Al₂NP (P3m1, no. 156), oxygen incorporated on the nitrogen sublattice (site 1 of 3), site fraction 1/9 by DFT-LDA → substitution energy -1.79 eV
Ge5Si3 (P3m1), Al substituting for Ge (site 2 of 5), 1 in 20 by r2SCAN meta-GGA → substitution energy 0.42 eV
WSiC₂ (R3m, no. 160), boron incorporated on the silicon sublattice, site fraction 1/7 by r2SCAN+SOC (remark: doubtful: it includes the strain energy of another functional's geometry) → substitution energy 1.28 eV
silicon(IV) oxide (P6₃22, no. 182), germanium incorporated on the silicon sublattice, site fraction 1/12 by r2SCAN meta-GGA (remark: doubtful: it includes the strain energy of another functional's geometry) → substitution energy 4.04 eV
ordered Sn₀.₅Si₀.₅O₂ (Cmmm, no. 65), fluorine incorporated on the oxygen sublattice (3-fold site), site fraction 1/16 by SevenNet-l3i5 (machine-learned potential) → substitution energy 0.52 eV
CdCl2, Br substituting for Cl in a sheet, 1 in 24 by DFT (PBEsol) → substitution energy 0.20 eV
LaN₃O₆ (R3m, no. 160), strontium incorporated on the lanthanum sublattice, site fraction 1/5 by r2SCAN meta-GGA → substitution energy 2.94 eV
GeSi₅ (P1̄, no. 2), phosphorus incorporated on the germanium sublattice, site fraction 1/4 by PBE+rVV10L (remark: doubtful: it includes the strain energy of another functional's geometry) → substitution energy 0.16 eV
In2PAs (Pmn21), Si substituting for As, 1 in 8 by PET-OMat-S (machine-learned potential) → substitution energy 1.33 eV
ordered Ga₀.₇₅Al₀.₂₅N (P3m1, no. 156), carbon incorporated on the nitrogen sublattice (site 3 of 4), site fraction 1/16 by r2SCAN meta-GGA (remark: doubtful: it includes the strain energy of another functional's geometry) → substitution energy 4.62 eV
Pt₃IrSi₄ (Pm, no. 6), cobalt incorporated on the iridium sublattice, site fraction 1/4 by r2SCAN meta-GGA (remark: doubtful: it includes the strain energy of another functional's geometry) → substitution energy 0.72 eV
ordered Zn₀.₅Cd₀.₅GeP₂ (I4̄, no. 82), indium incorporated on the cadmium sublattice, site fraction 1/4 by DFT (PBEsol) → substitution energy 0.60 eV